Ti6RuZn5 in Cmmm was studied in r2SCAN meta-GGA, where its ωp equals 1.24 eV, its √⟨v_F²⟩ equals 2.19 ×10⁵ m/s, its product of electrical resistivity ρ and carrier mean free path λ equals 73.6 ×10⁻¹⁶ Ω m², its lowest Drude plasma frequency equals 1.01 eV, its maximum plasma energy ħω_p equals 1.40 eV and its ρ × λ (best axis) equals 59.6 ×10⁻¹⁶ Ω m².
Y2PtAu in Fm-3m was studied in r2SCAN meta-GGA, where its ωp equals 5.96 eV, its √⟨v_F²⟩ equals 6.90 ×10⁵ m/s and its product of electrical resistivity ρ and carrier mean free path λ equals 9.85 ×10⁻¹⁶ Ω m².
Within r2SCAN meta-GGA, Pr2Fe17C3 in R-3m is found to have an ωp of 2.12 eV, a √⟨v_F²⟩ of 2.23 ×10⁵ m/s, a product of electrical resistivity ρ and carrier mean free path λ of 26.7 ×10⁻¹⁶ Ω m², a lowest Drude plasma frequency of 2.00 eV, a maximum plasma energy ħω_p of 2.33 eV and a ρ × λ (best axis) of 23.1 ×10⁻¹⁶ Ω m².
NaTl2Rh3O8 in R3m was studied in r2SCAN meta-GGA, where its ωp equals 0.37 eV, its √⟨v_F²⟩ equals 1.21 ×10⁵ m/s, its product of electrical resistivity ρ and carrier mean free path λ equals 496 ×10⁻¹⁶ Ω m², its lowest Drude plasma frequency equals 0.33 eV, its maximum plasma energy ħω_p equals 0.44 eV and its ρ × λ (best axis) equals 372 ×10⁻¹⁶ Ω m².
Within r2SCAN meta-GGA, Ca2Cu9Zn3 in C222 is found to have an ωp of 5.37 eV, a √⟨v_F²⟩ of 6.57 ×10⁵ m/s, a product of electrical resistivity ρ and carrier mean free path λ of 12.6 ×10⁻¹⁶ Ω m², a lowest Drude plasma frequency of 5.32 eV, a maximum plasma energy ħω_p of 5.41 eV and a ρ × λ (best axis) of 12.4 ×10⁻¹⁶ Ω m².
Within r2SCAN meta-GGA, Sr2RhPt3In4 in P-4m2 is found to have an ωp of 3.91 eV, a √⟨v_F²⟩ of 5.72 ×10⁵ m/s, a product of electrical resistivity ρ and carrier mean free path λ of 19.6 ×10⁻¹⁶ Ω m², a lowest Drude plasma frequency of 3.52 eV, a maximum plasma energy ħω_p of 4.09 eV and a ρ × λ (best axis) of 17.1 ×10⁻¹⁶ Ω m².
Y4PtZn in F-43m was studied in r2SCAN meta-GGA, where its ωp equals 1.51 eV, its √⟨v_F²⟩ equals 1.62 ×10⁵ m/s and its product of electrical resistivity ρ and carrier mean free path λ equals 40.6 ×10⁻¹⁶ Ω m².
TaNiRhPd in Pmmm was studied in r2SCAN meta-GGA, where its ωp equals 2.95 eV, its √⟨v_F²⟩ equals 5.86 ×10⁵ m/s, its product of electrical resistivity ρ and carrier mean free path λ equals 37.7 ×10⁻¹⁶ Ω m², its lowest Drude plasma frequency equals 2.81 eV, its maximum plasma energy ħω_p equals 3.16 eV and its ρ × λ (best axis) equals 34.9 ×10⁻¹⁶ Ω m².